DFT results

When copper molybdenum selenide (Cu2MoSe4) (No. 121) is calculated with DFT-HSE06, the computed least direct gap is 1.78 eV.
When FeMo(SO4)3 (No. 14) is calculated with DFT-r2SCAN, the density is 3.38 g/cm³, the energy above competing phases is 17 meV/atom and the cohesive energy is 4.65 eV/atom.
We ran DFT-PBE on ordered Cs0.75Li0.25Pb (No. 63) and found that its volume is 46.3 Å³/atom.
We ran DFT-PBE on Ca2HgPb intermetallic (No. 225) and found that its density is 6.95 g/cm³, its energy above competing phases is -65 meV/atom, its cohesive energy is 2.34 eV/atom and its states at Fermi level is 0.04 per eV per atom.